Computed values

| formula | theory | remark | result |
|---|---|---|---|
| CH₃NC(CH₃)NCH₂ + O → CH₃NC(CH₃)NCH + OH reaction with all species adsorbed on Ru(0001) | harmonic transition-state theory on r2SCAN+rVV10//rev-vdW-DF2 | the same calculation in rev-vdW-DF2 missed its lab check on barriers | log10 k_fwd (s⁻¹ per site, unit coverages) at 200 °C -2.1; log10 k_fwd (s⁻¹ per site, unit coverages) at 300 °C 0.6; log10 k_fwd (s⁻¹ per site, unit coverages) at 400 °C 2.6; log10 of the backward rate constant in site⁻¹ s⁻¹ at 300 °C and unit coverages 4.7 |
| CHCHCHCHCC + O → CCHCHCHCC + OH reaction with all species adsorbed on Mo(111) | harmonic transition-state theory on rev-vdW-DF2 | this method missed its lab check on barriers | log10 k_fwd (s⁻¹ per site, unit coverages) at 200 °C 6.9; log10 k_fwd (s⁻¹ per site, unit coverages) at 300 °C 7.9; log10 k_fwd (s⁻¹ per site, unit coverages) at 400 °C 8.6; log10 of the backward rate constant in site⁻¹ s⁻¹ at 300 °C and unit coverages 7.9 |
| the reaction CH3N(CH3)CH2CH2NCH3* → CH3N(CH3)CH2CH2NCH2* + H* on Ni/Si-terminated NiSi(111) | harmonic transition-state theory on rev-vdW-DF2 | this method missed its lab check on barriers | decadic logarithm of the forward rate coefficient in s⁻¹ at 200 °C 4.9; decadic logarithm of the forward rate coefficient in s⁻¹ at 300 °C 6.2; decadic logarithm of the forward rate coefficient in s⁻¹ at 400 °C 7.1; log10 of the backward rate constant in site⁻¹ s⁻¹ at 300 °C and unit coverages 3.8 |
| CH₂C(O)CHC(CH₂)O(ads) → CH₂C(O)CHC(CH)O(ads) + H(ads) on the Co(0001) surface | harmonic transition-state theory on rev-vdW-DF2 | this method missed its lab check on barriers | decadic logarithm of the forward rate coefficient in s⁻¹ at 200 °C 6.2; decadic logarithm of the forward rate coefficient in s⁻¹ at 300 °C 7.5; decadic logarithm of the forward rate coefficient in s⁻¹ at 400 °C 8.4; log10 of the backward rate constant in site⁻¹ s⁻¹ at 300 °C and unit coverages 8.5 |
| surface reaction Al(CH₃)₂_ads → Al(CH₃)_ads + CH₃_ads over Rh(111) | harmonic transition-state theory on r2SCAN+rVV10//rev-vdW-DF2 | the same calculation in rev-vdW-DF2 missed its lab check on barriers; no saddle was found on the path; the slab's lower magnetic state isn't used | decadic logarithm of the forward rate coefficient in s⁻¹ at 200 °C 12.9; decadic logarithm of the forward rate coefficient in s⁻¹ at 300 °C 13.0; decadic logarithm of the forward rate coefficient in s⁻¹ at 400 °C 13.0; log10 of the backward rate constant in site⁻¹ s⁻¹ at 300 °C and unit coverages 10.6 |
| CH₂C* dissociation to CHC* + H* on the RhAl(110) surface exposing both Al and Rh | harmonic transition-state theory on RPBE//rev-vdW-DF2 | - | decadic logarithm of the forward rate coefficient in s⁻¹ at 200 °C 3.5; decadic logarithm of the forward rate coefficient in s⁻¹ at 300 °C 5.2; decadic logarithm of the forward rate coefficient in s⁻¹ at 400 °C 6.5; log10 of the backward rate constant in site⁻¹ s⁻¹ at 300 °C and unit coverages 4.1 |
| the reaction OC(O)CC(O)CF2O* → OC(O)CC(O)CFO* + F* on Cu(111) | harmonic transition-state theory on rev-vdW-DF2 | this method missed its lab check on barriers | decadic logarithm of the forward rate coefficient in s⁻¹ at 200 °C 11.5; decadic logarithm of the forward rate coefficient in s⁻¹ at 300 °C 11.7; decadic logarithm of the forward rate coefficient in s⁻¹ at 400 °C 11.8; log10 of the backward rate constant in site⁻¹ s⁻¹ at 300 °C and unit coverages 5.2 |
| the reaction CH3I* → CH3* + I* on Al/Ir-terminated IrAl(110) | harmonic transition-state theory on r2SCAN+rVV10//rev-vdW-DF2 | the same calculation in rev-vdW-DF2 missed its lab check on barriers | decadic logarithm of the forward rate coefficient in s⁻¹ at 200 °C 3.3; decadic logarithm of the forward rate coefficient in s⁻¹ at 300 °C 5.0; decadic logarithm of the forward rate coefficient in s⁻¹ at 400 °C 6.2; log10 of the backward rate constant in site⁻¹ s⁻¹ at 300 °C and unit coverages -6.0; log10 of the probability of reaction per surface impingement from the gas at 300 °C -1.3 |